First-principles data

Formula, Symmetry, Method, Result
La3NiAl3Si2, P-62m, r²SCAN, elastic stiffness C11 93.9 GPa; elastic stiffness C12 58.3 GPa; elastic stiffness C13 61.7 GPa; elastic stiffness C33 148 GPa; elastic stiffness C44 75.9 GPa
Hf3Cu4Zn2, C2/m, r²SCAN, elastic stiffness C44 46.7 GPa; elastic stiffness C55 30.0 GPa; elastic stiffness C66 60.8 GPa; elastic stiffness C15 -35.4 GPa; elastic stiffness C25 12.2 GPa; elastic stiffness C35 -31.3 GPa
Ba2SmCu3O6, P4/mmm, r²SCAN, elastic stiffness C11 228 GPa; elastic stiffness C12 106 GPa; elastic stiffness C13 54.6 GPa; elastic stiffness C33 125 GPa; elastic stiffness C44 27.6 GPa; elastic stiffness C66 82.9 GPa
KCdIrCl6, P312, r2SCAN+rVV10, elastic stiffness C11 48.1 GPa; elastic stiffness C12 26.2 GPa; elastic stiffness C13 16.2 GPa; elastic stiffness C33 19.7 GPa; elastic stiffness C44 10.8 GPa; elastic stiffness C15 -4.9 GPa